{"compound": "AcBr2I", "space_group": "Cmcm, No. 63", "system": "neutral Br vacancy (V_Br), 24-atom cell", "method": "DFT (LDA)", "net spin magnetisation per cell [μ_B]": 0.998, "maximum local spin moment [μ_B]": 0.084}
{"compound": "HgZnC4N4S4", "space_group": "P1, No. 1", "system": "As replacing S (As_S), 1 in 8", "method": "DFT-PBEsol", "remark": "doubtful: it relaxed to a cell whose proportions differ from the given one's by over 8%", "net spin magnetisation per cell [μ_B]": 1, "maximum local spin moment [μ_B]": 0.217}
{"compound": "alpha-tungstic oxide", "space_group": "P4/ncc, No. 130", "system": "Cd replacing W (Cd_W), 1 in 8", "method": "EV93", "net spin magnetisation per cell [μ_B]": 0.007, "maximum local spin moment [μ_B]": 0.001}
{"compound": "eta-Fe5Si3", "system": "Sb replacing Fe (Sb_Fe) (15-fold site), 1 in 20", "method": "HSEsol", "remark": "doubtful", "net spin magnetisation per cell [μ_B]": 39.77}
{"compound": "kesterite CZGS", "system": "Ir replacing Ge (Ir_Ge), 1 in 4", "method": "DFT-HSE06", "remark": "doubtful", "net spin magnetisation per cell [μ_B]": 1, "maximum local spin moment [μ_B]": 0.642}
{"compound": "Co6SiGe2", "space_group": "P-62m, No. 189", "system": "Al replacing Ge (Al_Ge), 1 in 6", "method": "DFT-r2SCAN", "remark": "doubtful", "net spin magnetisation per cell [μ_B]": 22.13}
{"compound": "scheelite-type calcium molybdenum oxide", "space_group": "I4_1/a, No. 88", "system": "Pb replacing Mo (Pb_Mo), 1 in 8", "method": "DFT-r2SCAN", "net spin magnetisation per cell [μ_B]": 2.001, "maximum local spin moment [μ_B]": 0.545}
{"compound": "Ba2AgSbO6", "space_group": "I4/m, No. 87", "system": "neutral Sb vacancy (V_Sb), 50-atom cell", "method": "DFT-r2SCAN", "net spin magnetisation per cell [μ_B]": 3, "maximum local spin moment [μ_B]": 0.605}